First-principles data

Within r2SCAN, RbHg2InSe4 [I222] (remark: doubtful) is found to have a harmonic average of the effective mass of holes over crystal directions of 1.544 m0.

BaNb₂O₆ [C2/m] was studied in r2SCAN (remark: doubtful), where its harmonic average of the effective mass of holes over crystal directions equals 1.410 m0.

Sb₂S₂Te [R3̄m] was studied in PBEsol+D3, where its harmonic average of the effective mass of holes over crystal directions equals 0.093 m0, its G_Hill equals 32.15 GPa, its VRH Young's modulus equals 81.02 GPa, its elastic constant C11 equals 104.7 GPa and its elastic constant C12 equals 34.23 GPa.

Within LDA, Sn₅C₄Ge [I4̄] is found to have a harmonic average of the effective mass of holes over crystal directions of 0.236 m0.

Within rVV10, LuSc₃C₂Cl₄ [Pm] (remark: doubtful: it relaxed to a cell whose proportions differ from the given one's by over 8%) is found to have a harmonic average of the effective mass of holes over crystal directions of 0.950 m0, a G_Hill of 28.07 GPa, a VRH Young's modulus of 70.67 GPa, a highest Gamma-point phonon wavenumber of the calculated cell of 571.1 cm-1, an excess enthalpy over a mechanical mixture of R3̄m Lu₂CCl₂ and R3̄m Sc₂CCl₂ of 6.714 meV per atom and a Poisson's ratio from the Hill-averaged bulk and shear moduli of 0.259.

AgTlSnCl₃F₃ [P1] was studied in r2SCAN (remark: doubtful), where its harmonic average of the effective mass of holes over crystal directions equals 4.205 m0.

Within PBEsol, KBeSb [P6₃/mmc] is found to have a harmonic average of the effective mass of holes over crystal directions of 0.277 m0, a G_Hill of 24.60 GPa, a VRH Young's modulus of 59.21 GPa, an elastic constant C11 of 100.8 GPa and an elastic constant C12 of 25.29 GPa.

Within LDA, ScCu₂AlO₄ [P3̄m1] (remark: doubtful) is found to have a harmonic average of the effective mass of holes over crystal directions of 1.057 m0.

Au4Sn3GeAs4 [P1] was studied in HSE06, where its harmonic average of the effective mass of holes over crystal directions equals 0.204 m0 and its excess enthalpy over a mechanical mixture of C2 AuSnAs and C2 AuGeAs equals 7.126 meV per atom.

Within PBEsol, Al₃ScO₆ [R3̄] (remark: doubtful) is found to have a harmonic average of the effective mass of holes over crystal directions of 4.246 m0.

Within WC, NaInAs₂O₇ [C2] (remark: doubtful) is found to have a harmonic average of the effective mass of holes over crystal directions of 3.008 m0.

RbCsIn₂Se₄ [P6̄m2] was studied in PBEsol, where its harmonic average of the effective mass of holes over crystal directions equals 0.633 m0, its G_Hill equals 18.14 GPa, its VRH Young's modulus equals 47.01 GPa, its elastic constant C11 equals 61.32 GPa and its elastic constant C12 equals 30.37 GPa.